First-principles data

rev-vdW-DF2 gives CH3O* → CH3* + O* on Al/Cu-terminated θ-CuAl2(101) (remark: not checked against measurements) a reaction energy E_rxn, non-interacting separate adsorbates of -1.20 eV.
r2SCAN+rVV10//rev-vdW-DF2 gives the reaction SiIN(C(CH3)(NCH3))(CH3)* → Me-amd* + SiI* on Sc/Si-terminated ScSi(010) (axes c < a < b) (Me-amd: N,N'-dimethylacetamidinate) (remark: not checked against measurements) a reaction energy E_rxn, non-interacting separate adsorbates of -1.47 eV.
RPBE//rev-vdW-DF2 gives the reaction Al(dmap)I* → Al(dmap)* + I* on Al/Cu-terminated η2-CuAl(001) (axes b < c < a) (dmap: 1-dimethylamino-2-propoxide) (remark: this method puts whole depositions too far uphill) a reaction energy E_rxn, non-interacting separate adsorbates of -0.05 eV.
RPBE//rev-vdW-DF2 gives the elementary step CH3I* → CH3* + I* on D0₂₃-type ZrAl3(110) with Al termination (remark: not checked against measurements) a reaction energy E_rxn, non-interacting separate adsorbates of -1.80 eV.